First-principles data

Crystal  Case  Method  Remark  Core-level Ir 4f7/2 binding energy (from the Fermi level, calibrated to one measured line) [eV]  Core-level Ir 4f7/2 binding-energy shift (relative to the substrate's own line) [eV]
bare Ir(111)  surface Ir atom (bonded to 9 Ir, and to Ta of the adsorbate; 0.1 Å above the adsorbate-free surface's top heavy atom) beside intact adsorbed Ta(NMe2)5, coverage 0.98 per nm²  PBEsol ΔSCF on r²SCAN+rVV10 geometries  its lab check passed, but had no case like this; partly dissociated, with a bond stretched by over 18%  60.33  -0.48